Compound & Space group & expt. & Method & Result \\
\hline
α-PbO2-type GeO2 & Pbcn & GeO2 (amorphous): longitudinal speed of sound 3.61 km/s (290 K), transverse speed of sound 2.21 km/s (290 K), Debye temperature 309 K (low-temperature limit) & r2SCAN & K/μ 1.77; longitudinal elastic wave velocity (vl) 8.52 km s⁻¹; transverse acoustic velocity 4.84 km s⁻¹; average sound velocity 5.38 km s⁻¹; Debye temperature (ΘD) 766 K; minimum lattice thermal conductivity 2.3 W/m·K \\
RbInI2 & #166 & - & r²SCAN+rVV10 shifted to the HSE06 gap & n∞ 2.05; high-frequency relative permittivity 4.22; index of refraction at 589 nm 2.17; long-wavelength Δn 0.022; refractive-index anisotropy at 589 nm 0.025; Abbe number (νd) 12 \\
MgHf & P-3m1 & - & r2SCAN & Hf-5d N(EF) per eV per Hf atom 0.60 \\
Sr4BiPI2 & P2/m & - & r²SCAN shifted to the HSE06 gap with spin–orbit coupling & refractive index at 589 nm for light polarized along b 2.65; index of refraction at 589 nm for light polarized perpendicular to the ab-plane 2.70; na(589 nm) 2.89 \\
Ca3Au9Zn2 & #71 & - & r2SCAN & optical dielectric constant (real part, 633 nm) -12; ε2 at 633 nm 14 \\
RhSbO4 & #65 & - & r2SCAN & perceptual lightness L* 54; CIELAB red-green coordinate a* 0.00; yellowness (b*) 0.00; C* value in CIELAB color space 0.00 \\
Tl3Cr2VSe6 & C2/m & - & r2SCAN & net spin moment 0.68 μ_B/atom \\
CsAsP2Se7 & #5 & - & r²SCAN+rVV10 & ΔHf -0.36 eV atom⁻¹ \\